DFT results

- ZrTe(10-11) on top of Ba3SiO5(112): r²SCAN+rVV10 shortest film–substrate distance 2.05 Å, interface dipole 1.89 eV
- BaWO4(001) on top of rhombohedral LaAlO3(01-12): r²SCAN+rVV10 shortest film–substrate distance 2.00 Å
- R-3m Bi4Se3(0001) on P31c Si3N4(10-10): r²SCAN+rVV10 shortest film–substrate distance 2.16 Å, interface dipole -0.20 eV
- Be(0001) on top of orthorhombic CaSnO3(001): r²SCAN+rVV10 shortest film–substrate distance 1.55 Å, interface dipole 1.91 eV